Formula  Space group  System  Theory  Remark  Result
Al  Fm-3m  Mo migration by the vacancy mechanism, path: the lowest for long-range travel, on Al's site, paired with a vacancy of Al  r²SCAN  the same calculation in PBEsol missed its lab check  volume of migration, defined as +∂E_m/∂p 2.2 Å^3; rate of change of the diffusion barrier with equibiaxial tensile strain in the (111) plane, lowest value over orientations -47 meV/%; maximum ∂E_m/∂ε_biax over orientations, (111) plane, tensile strain positive 17 meV/%; minimum strain derivative of the migration barrier over orientations, uniaxial stress along [100] (tensile strain positive) -82 meV/%; maximum strain derivative of the migration barrier over orientations, uniaxial stress along [100] (tensile strain positive) 35 meV/%
Si  -  N_i migration, path: the lowest for long-range travel, charge -1  PBEsol  the same calculation in r2SCAN missed its lab check  volume of migration, defined as +∂E_m/∂p -7.8 Å^3; rate of change of the diffusion barrier with equibiaxial tensile strain in the (001) plane, lowest value over orientations -51 meV/%; maximum ∂E_m/∂ε_biax over orientations, (001) plane, tensile strain positive 268 meV/%; minimum strain derivative of the migration barrier over orientations, uniaxial stress along [110] (tensile strain positive) -24 meV/%; maximum strain derivative of the migration barrier over orientations, uniaxial stress along [110] (tensile strain positive) 196 meV/%